First-principles data

Crystal & Space group & Method & Result \\
\hline
La10Sn3Sb3 & P-62m & r2SCAN & mean net atomic charge of La from Bader analysis 1.12 e; mean net atomic charge of Sn from Bader analysis -1.94 e; mean net atomic charge of Sb from Bader analysis -1.81 e \\
Ba4YMn3O12 & R-3m & r2SCAN+U & mean net atomic charge of Ba from Bader analysis 1.61 e; mean net atomic charge of Y from Bader analysis 2.19 e; mean net atomic charge of Mn from Bader analysis 1.97 e; mean net atomic charge of O from Bader analysis -1.21 e \\
Ca3Pd4In7 & C2/m & r2SCAN & mean net atomic charge of Ca from Bader analysis 1.41 e; mean net atomic charge of Pd from Bader analysis -1.08 e; mean net atomic charge of In from Bader analysis 0.01 e \\
Sr2ZrPt4Sn3 & P-4m2 & r2SCAN & mean net atomic charge of Sr from Bader analysis 1.42 e; mean net atomic charge of Zr from Bader analysis 1.56 e; mean net atomic charge of Pt from Bader analysis -1.41 e; mean net atomic charge of Sn from Bader analysis 0.41 e \\
Ba4YCo3O12 & Cm & r2SCAN+U & mean net atomic charge of Ba from Bader analysis 1.61 e; mean net atomic charge of Y from Bader analysis 2.17 e; mean net atomic charge of Co from Bader analysis 1.69 e; mean net atomic charge of O from Bader analysis -1.14 e \\
Nb3Fe8Ir & P3m1 & r2SCAN & mean net atomic charge of Nb from Bader analysis 1.03 e; mean net atomic charge of Fe from Bader analysis -0.24 e; mean net atomic charge of Ir from Bader analysis -1.21 e \\
BaMg2Si2 & I4/mmm & r2SCAN & mean net atomic charge of Ba from Bader analysis 1.19 e; mean net atomic charge of Mg from Bader analysis 1.49 e; mean net atomic charge of Si from Bader analysis -2.09 e \\
SmH2I & R-3m & r2SCAN+rVV10 & mean net atomic charge of Sm from Bader analysis 1.85 e; mean net atomic charge of H from Bader analysis -0.63 e; mean net atomic charge of I from Bader analysis -0.59 e \\
RbTc3Br10 & C2/m & r2SCAN+rVV10 & mean net atomic charge of Rb from Bader analysis 0.85 e; mean net atomic charge of Tc from Bader analysis 1.01 e; mean net atomic charge of Br from Bader analysis -0.39 e \\
CaAlSn & P63/mmc & r2SCAN & mean net atomic charge of Ca from Bader analysis 1.35 e; mean net atomic charge of Al from Bader analysis 0.56 e; mean net atomic charge of Sn from Bader analysis -1.91 e \\
BaMnCl5 & Cc & r2SCAN+U+rVV10 & mean net atomic charge of Ba from Bader analysis 1.66 e; mean net atomic charge of Mn from Bader analysis 1.59 e; mean net atomic charge of Cl from Bader analysis -0.65 e \\
Pd2Au3Sn8 & P2/m & r2SCAN & mean net atomic charge of Pd from Bader analysis -0.73 e; mean net atomic charge of Au from Bader analysis -0.90 e; mean net atomic charge of Sn from Bader analysis 0.52 e \\
Y2Zr2S7 & Imm2 & r2SCAN & mean net atomic charge of Y from Bader analysis 2.02 e; mean net atomic charge of Zr from Bader analysis 2.17 e; mean net atomic charge of S from Bader analysis -1.20 e \\
Ca3AuN & Pnma & r2SCAN & mean net atomic charge of Ca from Bader analysis 1.36 e; mean net atomic charge of Au from Bader analysis -2.02 e; mean net atomic charge of N from Bader analysis -2.05 e \\
Sr2Ir3Ge & R-3m & r2SCAN & mean net atomic charge of Sr from Bader analysis 1.31 e; mean net atomic charge of Ir from Bader analysis -0.89 e; mean net atomic charge of Ge from Bader analysis 0.06 e \\
Sc12Ni6P & Im-3 & r2SCAN & mean net atomic charge of Sc from Bader analysis 1.25 e; mean net atomic charge of Ni from Bader analysis -1.97 e; mean net atomic charge of P from Bader analysis -2.17 e \\
La2MnNi4Ge3 & P-4m2 & r2SCAN & mean net atomic charge of La from Bader analysis 1.51 e; mean net atomic charge of Mn from Bader analysis 0.48 e; mean net atomic charge of Ni from Bader analysis -0.51 e; mean net atomic charge of Ge from Bader analysis -0.48 e \\
HgSnTeO6 & P-31c & r2SCAN & mean net atomic charge of Hg from Bader analysis 1.25 e; mean net atomic charge of Sn from Bader analysis 2.58 e; mean net atomic charge of Te from Bader analysis 3.39 e; mean net atomic charge of O from Bader analysis -1.20 e \\
Sr8P5Cl & I-4 & r2SCAN+rVV10 & mean net atomic charge of Sr from Bader analysis 1.40 e; mean net atomic charge of P from Bader analysis -2.05 e; mean net atomic charge of Cl from Bader analysis -0.92 e \\
SbI2F6 & P-1 & r2SCAN+rVV10 & mean net atomic charge of Sb from Bader analysis 3.39 e; mean net atomic charge of I from Bader analysis 0.47 e; mean net atomic charge of F from Bader analysis -0.72 e \\
Zn3In2F8 & C2/m & r2SCAN+rVV10 & mean net atomic charge of Zn from Bader analysis 1.50 e; mean net atomic charge of In from Bader analysis 0.90 e; mean net atomic charge of F from Bader analysis -0.79 e \\
TaCr & P63/mmc & r2SCAN & mean net atomic charge of Ta from Bader analysis 0.29 e; mean net atomic charge of Cr from Bader analysis -0.29 e \\
EuZnSn & Pnma & r2SCAN & mean net atomic charge of Eu from Bader analysis 1.23 e; mean net atomic charge of Zn from Bader analysis -0.21 e; mean net atomic charge of Sn from Bader analysis -1.02 e \\
K3Mn2SnCl9 & P-3m1 & r2SCAN+U+rVV10 & mean net atomic charge of K from Bader analysis 0.90 e; mean net atomic charge of Mn from Bader analysis 1.45 e; mean net atomic charge of Sn from Bader analysis 1.37 e; mean net atomic charge of Cl from Bader analysis -0.78 e \\
Hf2Rh5P & Pbam & r2SCAN & mean net atomic charge of Hf from Bader analysis 1.78 e; mean net atomic charge of Rh from Bader analysis -0.66 e; mean net atomic charge of P from Bader analysis -0.28 e \\
MgV2(PO4)2 & C2/c & r2SCAN+U & mean net atomic charge of Mg from Bader analysis 1.79 e; mean net atomic charge of V from Bader analysis 1.57 e; mean net atomic charge of P from Bader analysis 3.87 e; mean net atomic charge of O from Bader analysis -1.59 e \\
KLiScBr5 & C2/c & r2SCAN+rVV10 & mean net atomic charge of K from Bader analysis 0.87 e; mean net atomic charge of Li from Bader analysis 0.90 e; mean net atomic charge of Sc from Bader analysis 1.94 e; mean net atomic charge of Br from Bader analysis -0.74 e \\
TlTaS3 & Pnma & r2SCAN & mean net atomic charge of Tl from Bader analysis 0.69 e; mean net atomic charge of Ta from Bader analysis 2.18 e; mean net atomic charge of S from Bader analysis -0.96 e \\
Y6RuS4 & Cmcm & r2SCAN & mean net atomic charge of Y from Bader analysis 1.59 e; mean net atomic charge of Ru from Bader analysis -2.98 e; mean net atomic charge of S from Bader analysis -1.65 e \\
Ba2Cu3Zn & Fmmm & r2SCAN & mean net atomic charge of Ba from Bader analysis 1.16 e; mean net atomic charge of Cu from Bader analysis -0.63 e; mean net atomic charge of Zn from Bader analysis -0.44 e \\
MgNb2Rh3Sb3 & Cc & r2SCAN & mean net atomic charge of Mg from Bader analysis 1.63 e; mean net atomic charge of Nb from Bader analysis 1.35 e; mean net atomic charge of Rh from Bader analysis -1.23 e; mean net atomic charge of Sb from Bader analysis -0.21 e \\
KMnFeCl6 & P312 & r2SCAN+U+rVV10 & mean net atomic charge of K from Bader analysis 0.88 e; mean net atomic charge of Mn from Bader analysis 1.47 e; mean net atomic charge of Fe from Bader analysis 1.70 e; mean net atomic charge of Cl from Bader analysis -0.67 e \\